According to DFT (PBE), fergusonite LuTaO4 (space group C2/c, monoclinic) (remark: doubtful) has an energy relative to the P-4m2 structure of -175.7 meV/atom.

According to DFT (PBE), tetragonal ordered Hf0.5Zr0.5O2 (space group I4_1/a, tetragonal) (remark: doubtful: it includes the strain energy of another functional's geometry) has an energy relative to the P-4m2 structure of 0.05 meV/atom.

According to PET-OMAD-S (machine-learned potential), tetragonal ordered Hf0.5Zr0.5S2 (space group I4_1/a, tetragonal) has an energy relative to the P-4m2 structure of -9.57 meV/atom.